Computed values

Ba2CdTe3 (barium cadmium telluride) (#62), neutral Cd vacancy (V(Cd)), 48-atom supercell | r2SCAN meta-GGA | mean outward shift of the defect site's first shell of neighbours: -0.227 Å | largest shift of a host atom: 0.499 Å
Hg5O4Cl2 (#72), neutral Hg vacancy (V(Hg)) (site 3 of 3), 44-atom supercell | r2SCAN meta-GGA (remark: doubtful: the moment doesn't fit the electron count, so bands are partly filled on this k-mesh) | computed widest gap near the Fermi level: 0.682 eV | computed gap between filled and empty levels: 0.000 eV
intermetallic La2AgCu (#123), (110) face, 5.2 Å thick layer | HISS (remark: doubtful: it includes the strain energy of another functional's geometry) | surface energy: 0.8 J/m²
intermetallic FePd2Ni6 (#12), (001) face, 10.8 Å thick layer | HISS (remark: doubtful: it includes the strain energy of another functional's geometry) | surface energy: 1.1 J/m²
intermetallic Be3Nb (#166) | DFT-LDA | density of states within about 0.4 eV of the Fermi level: 0.336 states/eV per atom
CsVSe3 (cesium vanadium selenide) (#20) | DFT-LDA | computed band gap: 0.0 eV
Ti2CoIrGe2 (Pmc21) | HSE06 hybrid DFT | density of states within about 0.4 eV of the Fermi level: 0.501 states/eV per atom | energy of mixing from TiIrGe and TiCoGe in the Pnma structure: 4.976 meV/atom
intermetallic Ti7Rh (#71) | r2SCAN+D3(BJ)+SOC | density of states within about 0.2 eV of the Fermi level: 1.228 states/eV per atom
PbCd2GeP4 (#82) | PET-MAD-S 1.6+D3(BJ) (machine-learned potential) | volume: 24 Å³ per atom
AlVO4 (aluminum vanadium oxide) (#13), neutral Li in an interstitial position (Li(i)), 24-atom supercell | HSE06 hybrid DFT | computed widest gap near the Fermi level: 2.020 eV | computed gap between filled and empty levels: 2.020 eV | net spin moment of the cell: 1 μB | largest spin moment on one atom: 0.826 μB
Cs2TlTiBr6 (cesium thallium titanium bromide) (#139), Cl at the Br position (Cl(Br)), on 1 of 18 sublattice sites | DFT (PBEsol) | substitution energy: -0.4 eV
ordered Ge0.6Si0.4 (#141), neutral Ge vacancy (V(Ge)) (next to 2 Ge and 2 Si), 30-atom supercell | GFN1-xTB (tight binding) (remark: doubtful: a label or description may not fit the structure that was computed) | computed gap between filled and empty levels: 0.000 eV
CdCu2SiSSe3 (#8), Te at the S position (Te(S)), on 1 of 4 sublattice sites | DFT-LDA (remark: doubtful: it includes the strain energy of another functional's geometry) | substitution energy: 1.2 eV
Pt4SSe4Te3 (Pm) | HISS | density of states within about 0.4 eV of the Fermi level: 0.199 states/eV per atom
ScHf2N3 (scandium hafnium nitride) (#164), (10-10) face, 8.2 Å thick layer | DFT (PBEsol) | surface energy: 3.3 J/m²
ordered Sn0.125Ge0.625Si0.25 (#25), Sb at the Sn position (Sb(Sn)), on 1 of 4 sublattice sites | DFT-LDA (remark: doubtful: it includes the strain energy of another functional's geometry) | substitution energy: 0.7 eV
VFe8 (I4/mmm) | MACE-MPA-0 (machine-learned potential) | elastic constant C44: 118.8 GPa | highest zone-centre vibration of the computed cell: 253.4 cm⁻¹ | Poisson's ratio (Hill average): 0.300 | longitudinal speed of sound in a polycrystal: 6.442 km/s | transverse speed of sound in a polycrystal: 3.444 km/s | elastic Debye temperature: 500.8 K
ZrS2 (P63mc), As substituting for S (site 1 of 2), 1 in 16 | DFT-LDA (remark: doubtful) | net spin moment of the cell: 0.000 μB | largest spin moment on one atom: 0.000 μB
Cu (Fm-3m), Mn substituting for Cu, 12.5% Mn | r2SCAN meta-GGA | density of states within about 0.4 eV of the Fermi level: 0.330 states/eV per atom | spin polarisation near the Fermi level: -12.24 % | net spin moment of the cell: 4.186 μB | largest spin moment on one atom: 3.972 μB
BaSrBiSbO6 (R3), Ti substituting for Bi, 1 in 4 | r2SCAN meta-GGA | lattice constant a: 5.957 Å | lattice constant c: 14.51 Å | mean distance from the doped site to its 6 nearest neighbours: 2.049 Å | change in volume per atom: -2.774 %
TaWMoSi6 (I4mm), (110) surface, 6.8 Å film | HSE06 hybrid DFT (remark: doubtful: it includes the strain energy of another functional's geometry) | surface energy: 2.5 J/m²
intermetallic Ca2ZnGa6 (#12), (110) face, 5.0 Å thick layer | DFT (PBEsol) (remark: doubtful) | density of states within about 0.2 eV of the Fermi level: 0.410 states/eV per atom
intermetallic Pd5CuGa6 (#65) | DFT (PBEsol) | bulk modulus: 153 GPa
Y6PdCu5 (Cmmm), (010) surface, 7.3 Å film | BEEF-vdW | density of states within about 0.2 eV of the Fermi level: 0.959 states/eV per atom
BaPd3Ge (barium palladium germanide) (#74), Au at the Pd position (Au(Pd)) (site 2 of 2), on 1 of 18 sublattice sites | HSE06 hybrid DFT | density of states within about 0.4 eV of the Fermi level: 0.352 states/eV per atom
TaIrSi (tantalum iridium silicide) (#62), Mo at the Ta position (Mo(Ta)), on 1 of 8 sublattice sites | MACE-MPA-0 (machine-learned potential) | substitution energy: 0.8 eV
La6NSe3S2 (C2/m), (010) surface, 12.3 Å film | WC (remark: doubtful: it includes the strain energy of another functional's geometry) | surface energy: 1.0 J/m²
intermetallic BaAg2Zn2 (#139), Li at the Zn position (Li(Zn)), on 1 of 10 sublattice sites | r2SCAN+D3(BJ) | density of states within about 0.4 eV of the Fermi level: 0.471 states/eV per atom
Pt4SeS3O16 (#44) | r2SCAN+D3(BJ) (remark: doubtful: the cell and its end members may not have kept one structure) | energy of mixing from PtSeO4 and PtSO4 in the Cmcm structure: 2.170 meV/atom
HfTi5Nb2N8 (hafnium titanium niobium nitride) (#139), neutral N vacancy (V(N)) (next to 1 Hf, 2 Nb and 3 Ti), 32-atom supercell | HSE06 hybrid DFT | density of states within about 0.4 eV of the Fermi level: 0.357 states/eV per atom
intermetallic Y5Ag (#123), (110) face, 7.5 Å thick layer | HSE06 hybrid DFT | density of states within about 0.2 eV of the Fermi level: 1.347 states/eV per atom
LaAg2Si2 (I4/mmm), As substituting for Si, 1 in 10 | r2SCAN meta-GGA | density of states within about 0.4 eV of the Fermi level: 0.232 states/eV per atom